Calculated properties

MnCu$_{3}$Zn$_{12}$ (P4/mmm)
functional: r²SCAN
volume scaling exponent of the magnetic moment: 0.84
bulk modulus B: 110 GPa

V4Ru5In (P4/mmm)
functional: r²SCAN
volume scaling exponent of the magnetic moment: 2.80
bulk modulus B: 222 GPa

RhV$_{2}$Se$_{4}$ (C2/m)
functional: r²SCAN
volume scaling exponent of the magnetic moment: 1.16
bulk modulus B: 79.1 GPa

YNi$_{4}$Cu (P$\bar{6}$m2)
functional: r²SCAN
volume scaling exponent of the magnetic moment: 1.93
bulk modulus B: 156 GPa

Ca4La (R-3m)
functional: r²SCAN
volume scaling exponent of the magnetic moment: 0.55
bulk modulus B: 19.2 GPa

ScTi$_{4}$Pt$_{5}$ (P4/mmm)
functional: r²SCAN
volume scaling exponent of the magnetic moment: 0.88
bulk modulus B: 195 GPa

Bi$_{5}$CoFe$_{4}$O$_{15}$ (P1)
functional: r2SCAN+U
volume scaling exponent of the magnetic moment: 0.09
bulk modulus B: 70.4 GPa

V$_{4}$FeRh$_{4}$ (I4/mmm)
functional: r²SCAN
volume scaling exponent of the magnetic moment: 2.18
bulk modulus B: 223 GPa

Ta$_{3}$FeN (Cmcm)
functional: r²SCAN
volume scaling exponent of the magnetic moment: 2.83
bulk modulus B: 254 GPa

Ni$_{3}$Rh (I4/mmm)
functional: r²SCAN
volume scaling exponent of the magnetic moment: 0.79
bulk modulus B: 224 GPa

NbV$_{14}$W (Cmmm)
functional: r²SCAN
volume scaling exponent of the magnetic moment: 5.80
bulk modulus B: 158 GPa

IrPtAl2 (P4/mmm)
functional: r²SCAN
volume scaling exponent of the magnetic moment: 4.22
bulk modulus B: 223 GPa

BaIr$_{2}$Zn (R3m)
functional: r²SCAN
volume scaling exponent of the magnetic moment: 1.68
bulk modulus B: 81.6 GPa

Pd$_{8}$Cu$_{3}$ (C2/m)
functional: r²SCAN
volume scaling exponent of the magnetic moment: 2.23
bulk modulus B: 177 GPa

SmScGe (I4/mmm)
functional: r²SCAN
remark: 4f moments left out
volume scaling exponent of the magnetic moment: 0.13
bulk modulus B: 73.6 GPa

Sr2CoCuSn4 (Amm2)
functional: r²SCAN
volume scaling exponent of the magnetic moment: 0.94
bulk modulus B: 54.0 GPa

V$_{5}$Ir$_{4}$Pt (P4/mmm)
functional: r²SCAN
volume scaling exponent of the magnetic moment: 10.5
bulk modulus B: 270 GPa

Gd$_{2}$Fe$_{17}$N$_{3}$ (R$\bar{3}$m)
functional: r²SCAN
volume scaling exponent of the magnetic moment: 0.50
bulk modulus B: 152 GPa

Ti$_{2}$CrCoPt$_{2}$Al$_{2}$ (P$\bar{4}$m2)
functional: r²SCAN
volume scaling exponent of the magnetic moment: 2.28
bulk modulus B: 186 GPa

Y$_{3}$Sc$_{2}$Sb$_{3}$ (P6$_{3}$/mcm)
functional: r2SCAN+rVV10
volume scaling exponent of the magnetic moment: 2.52
bulk modulus B: 73.9 GPa

KEuP$_{4}$O$_{12}$ (P2$_{1}$/c)
functional: r²SCAN
volume scaling exponent of the magnetic moment: 0.09
bulk modulus B: 55.0 GPa

LaNi3Au2 (P6/mmm)
functional: r²SCAN
volume scaling exponent of the magnetic moment: 7.65
bulk modulus B: 138 GPa

SrLa2In2 (P4/mbm)
functional: r²SCAN
volume scaling exponent of the magnetic moment: -0.15
bulk modulus B: 39.9 GPa

Ti$_{3}$Pd$_{2}$Al$_{3}$ (Immm)
functional: r²SCAN
volume scaling exponent of the magnetic moment: 3.23
bulk modulus B: 131 GPa